| Crystal | Symmetry | Functional | Result |
|---|---|---|---|
| CoRhPd₄ | C2/m | r2SCAN | cobalt electric field gradient (Vzz) 1.61 ×10²¹ V/m²; EFG asymmetry (Co) 0.41; unsigned quadrupole coupling constant (QCC) of Co 16.3 MHz; highest-frequency Co NQR line 3.43 MHz; rhodium electric field gradient (Vzz) -0.64 ×10²¹ V/m²; EFG asymmetry (Rh) 0.33 |
| Nb₂Rh₃Zn | P4/mmm | r2SCAN | niobium electric field gradient (Vzz) -0.15 ×10²¹ V/m²; EFG asymmetry (Nb) 0.00; unsigned quadrupole coupling constant (QCC) of Nb 1.17 MHz; highest-frequency Nb NQR line 0.195 MHz; zinc electric field gradient (Vzz) -0.40 ×10²¹ V/m²; EFG asymmetry (Zn) 0.00 |
| Hg3BeTe4 | I-42m | r²SCAN+rVV10 | beryllium electric field gradient (Vzz) 0.00 ×10²¹ V/m²; tellurium electric field gradient (Vzz) -4.88 ×10²¹ V/m²; EFG asymmetry (Te) 0.46 |
| titanium phosphide (TiP) | P6₃/mmc | r2SCAN | titanium electric field gradient (Vzz) -5.21 ×10²¹ V/m²; EFG asymmetry (Ti) 0.00; unsigned quadrupole coupling constant (QCC) of Ti 31.1 MHz; highest-frequency Ti NQR line 6.67 MHz; phosphorus electric field gradient (Vzz) 0.64 ×10²¹ V/m²; EFG asymmetry (P) 0.00 |
| YAu₆In | Pmm2 | r2SCAN | yttrium electric field gradient (Vzz) 3.56 ×10²¹ V/m²; EFG asymmetry (Y) 0.34; indium electric field gradient (Vzz) -2.03 ×10²¹ V/m²; EFG asymmetry (In) 0.40; unsigned quadrupole coupling constant (QCC) of In 37.8 MHz; highest-frequency In NQR line 6.22 MHz |
| Mn₃Ru₃ZnP₄ | P6̄m2 | r2SCAN | manganese electric field gradient (Vzz) -3.53 ×10²¹ V/m²; EFG asymmetry (Mn) 0.92; unsigned quadrupole coupling constant (QCC) of Mn 28.1 MHz; highest-frequency Mn NQR line 7.55 MHz; ruthenium electric field gradient (Vzz) -7.38 ×10²¹ V/m²; EFG asymmetry (Ru) 0.96 |
| C6H9ClN4O5 | P-1 | r²SCAN+rVV10 | chlorine electric field gradient (Vzz) -0.76 ×10²¹ V/m²; EFG asymmetry (Cl) 0.90; unsigned quadrupole coupling constant (QCC) of Cl 1.50 MHz; highest-frequency Cl NQR line 0.845 MHz |
| Ti₂CBi | P6₃/mmc | r2SCAN | bismuth electric field gradient (Vzz) -62.5 ×10²¹ V/m²; EFG asymmetry (Bi) 0.00; unsigned quadrupole coupling constant (QCC) of Bi 637 MHz; highest-frequency Bi NQR line 106 MHz |
| Sr₆Sb₂PS | P2₁/c | r²SCAN+rVV10 | sulfur electric field gradient (Vzz) -2.05 ×10²¹ V/m²; EFG asymmetry (S) 0.84; unsigned quadrupole coupling constant (QCC) of S 3.44 MHz; highest-frequency S NQR line 1.91 MHz |
| KAgSeCl₆ | P312 | r²SCAN+rVV10 | potassium electric field gradient (Vzz) -0.38 ×10²¹ V/m²; EFG asymmetry (K) 0.01; unsigned quadrupole coupling constant (QCC) of K 0.561 MHz; highest-frequency K NQR line 0.280 MHz; silver electric field gradient (Vzz) 2.56 ×10²¹ V/m²; EFG asymmetry (Ag) 0.00 |
| RhPSe | Pbca | r2SCAN | rhodium electric field gradient (Vzz) 2.47 ×10²¹ V/m²; EFG asymmetry (Rh) 0.60; phosphorus electric field gradient (Vzz) 9.29 ×10²¹ V/m²; EFG asymmetry (P) 0.07; selenium electric field gradient (Vzz) 17.6 ×10²¹ V/m²; EFG asymmetry (Se) 0.19 |
| CsBaMn2I8 | P-3 | r²SCAN+U+rVV10 | cesium electric field gradient (Vzz) 0.43 ×10²¹ V/m²; EFG asymmetry (Cs) 0.00; unsigned quadrupole coupling constant (QCC) of Cs 0.036 MHz; highest-frequency Cs NQR line 0.008 MHz; barium electric field gradient (Vzz) -6.02 ×10²¹ V/m²; EFG asymmetry (Ba) 0.00 |
| SrCa₄La | P4/mmm | r2SCAN | strontium electric field gradient (Vzz) -2.19 ×10²¹ V/m²; EFG asymmetry (Sr) 0.00; unsigned quadrupole coupling constant (QCC) of Sr 16.2 MHz; highest-frequency Sr NQR line 2.69 MHz; lanthanum electric field gradient (Vzz) 2.02 ×10²¹ V/m²; EFG asymmetry (La) 0.00 |
| K₂CuCrSe₄ | Fddd | r²SCAN+rVV10 | potassium electric field gradient (Vzz) 0.60 ×10²¹ V/m²; EFG asymmetry (K) 0.13; unsigned quadrupole coupling constant (QCC) of K 0.879 MHz; highest-frequency K NQR line 0.441 MHz; copper electric field gradient (Vzz) -2.74 ×10²¹ V/m²; EFG asymmetry (Cu) 0.28 |
| ordered Ba₀.₁₂₅Sr₀.₅Ca₀.₃₇₅ | P4/nmm | r2SCAN | barium electric field gradient (Vzz) 0.79 ×10²¹ V/m²; EFG asymmetry (Ba) 0.01; unsigned quadrupole coupling constant (QCC) of Ba 4.49 MHz; highest-frequency Ba NQR line 2.24 MHz |
| LaY₂Pd₄Ga₂ | C2/m | r2SCAN | gallium electric field gradient (Vzz) 7.59 ×10²¹ V/m²; EFG asymmetry (Ga) 0.23; unsigned quadrupole coupling constant (QCC) of Ga 31.4 MHz; highest-frequency Ga NQR line 15.8 MHz |
| TiTaNiPd | P4mm | r2SCAN | titanium electric field gradient (Vzz) 0.94 ×10²¹ V/m²; EFG asymmetry (Ti) 0.00; unsigned quadrupole coupling constant (QCC) of Ti 5.60 MHz; highest-frequency Ti NQR line 1.20 MHz; tantalum electric field gradient (Vzz) 11.7 ×10²¹ V/m²; EFG asymmetry (Ta) 0.00 |
| La₃NiPd₂Sn₃ | P6̄2m | r2SCAN | tin electric field gradient (Vzz) 9.12 ×10²¹ V/m²; EFG asymmetry (Sn) 0.04 |
| DyRhGe₂ | Immm | r2SCAN | rhodium electric field gradient (Vzz) -6.75 ×10²¹ V/m²; EFG asymmetry (Rh) 0.80 |
| C13H20BrNO4 | P-1 | r²SCAN+rVV10 | nitrogen electric field gradient (Vzz) -8.15 ×10²¹ V/m²; EFG asymmetry (N) 0.14; unsigned quadrupole coupling constant (QCC) of N 4.03 MHz; highest-frequency N NQR line 3.16 MHz; bromine electric field gradient (Vzz) 67.8 ×10²¹ V/m²; EFG asymmetry (Br) 0.02 |
| Ca₃Ni₈Pd | R3̄m | r2SCAN | palladium electric field gradient (Vzz) -14.5 ×10²¹ V/m²; EFG asymmetry (Pd) 0.00; unsigned quadrupole coupling constant (QCC) of Pd 232 MHz; highest-frequency Pd NQR line 69.5 MHz |
| Ba₄Y₂Cu₅FeO₁₄ | Cmmm | r²SCAN+U | barium electric field gradient (Vzz) 8.94 ×10²¹ V/m²; EFG asymmetry (Ba) 0.93; unsigned quadrupole coupling constant (QCC) of Ba 51.0 MHz; highest-frequency Ba NQR line 29.0 MHz; yttrium electric field gradient (Vzz) -1.88 ×10²¹ V/m²; EFG asymmetry (Y) 0.69 |
| TaPd₃Au₂ | Cmmm | r2SCAN | tantalum electric field gradient (Vzz) 4.55 ×10²¹ V/m²; EFG asymmetry (Ta) 0.53; unsigned quadrupole coupling constant (QCC) of Ta 349 MHz; highest-frequency Ta NQR line 72.5 MHz |
| MoFe₄Ru | F4̄3m | r2SCAN | molybdenum electric field gradient (Vzz) 0.00 ×10²¹ V/m²; iron electric field gradient (Vzz) -4.68 ×10²¹ V/m²; EFG asymmetry (Fe) 0.00; ruthenium electric field gradient (Vzz) 0.00 ×10²¹ V/m² |
| Sc4ZrIr5 | P4/mmm | r2SCAN | zirconium electric field gradient (Vzz) -2.10 ×10²¹ V/m²; EFG asymmetry (Zr) 0.00; unsigned quadrupole coupling constant (QCC) of Zr 8.92 MHz; highest-frequency Zr NQR line 2.68 MHz |
| MgHf₃Co₄ | R3̄m | r2SCAN | magnesium electric field gradient (Vzz) 0.27 ×10²¹ V/m²; EFG asymmetry (Mg) 0.00; unsigned quadrupole coupling constant (QCC) of Mg 1.30 MHz; highest-frequency Mg NQR line 0.390 MHz |
| Zr3O3N2 | Cmcm | r2SCAN | nitrogen electric field gradient (Vzz) 0.73 ×10²¹ V/m²; EFG asymmetry (N) 0.75; unsigned quadrupole coupling constant (QCC) of N 0.359 MHz; highest-frequency N NQR line 0.336 MHz |
| Sr₂LaCoMnO₇ | Cm | r²SCAN+U | lanthanum electric field gradient (Vzz) -10.2 ×10²¹ V/m²; EFG asymmetry (La) 0.09; unsigned quadrupole coupling constant (QCC) of La 50.7 MHz; highest-frequency La NQR line 10.9 MHz; cobalt electric field gradient (Vzz) 11.9 ×10²¹ V/m²; EFG asymmetry (Co) 0.05 |
| CaRhPN | P4/nmm | r2SCAN | phosphorus electric field gradient (Vzz) -2.94 ×10²¹ V/m²; EFG asymmetry (P) 0.00; nitrogen electric field gradient (Vzz) 0.47 ×10²¹ V/m²; EFG asymmetry (N) 0.00; unsigned quadrupole coupling constant (QCC) of N 0.231 MHz; highest-frequency N NQR line 0.173 MHz |
| LiBeInBr₄ | P2₁/m | r²SCAN+rVV10 | lithium electric field gradient (Vzz) -0.097 ×10²¹ V/m²; EFG asymmetry (Li) 0.18; unsigned quadrupole coupling constant (QCC) of Li 0.094 MHz; highest-frequency Li NQR line 0.047 MHz; beryllium electric field gradient (Vzz) 0.061 ×10²¹ V/m²; EFG asymmetry (Be) 0.98 |
| Sc₂Pd₃Ag₄ | C2/m | r2SCAN | scandium electric field gradient (Vzz) 1.29 ×10²¹ V/m²; EFG asymmetry (Sc) 0.32; unsigned quadrupole coupling constant (QCC) of Sc 6.86 MHz; highest-frequency Sc NQR line 1.45 MHz |
| BaAg₄Sn | F4̄3m | r2SCAN | barium electric field gradient (Vzz) 0.00 ×10²¹ V/m²; silver electric field gradient (Vzz) -9.31 ×10²¹ V/m²; EFG asymmetry (Ag) 0.00; tin electric field gradient (Vzz) 0.00 ×10²¹ V/m² |